DFT results

## Cd3Zn2S5 [C2]
EV93 results
computed VBM–CBM gap: 2.09 eV

## CaLaCuTe3 [P21/m], (110) surface, 7.7 Å film
HSEsol results
computed VBM–CBM gap: 1.89 eV

## KRhF6 [R-3m]
HSE06 results
net spin moment: 0.25 Bohr magnetons per atom

## Ag4Mn3Te8 [R-3m]
LDA results
density of electronic states g(E) within roughly 0.4 eV on either side of the Fermi level: 0.521 states/eV per atom
spin polarisation near the Fermi level: 36.79 %
largest atomic spin magnetic moment: 4.034 μ_B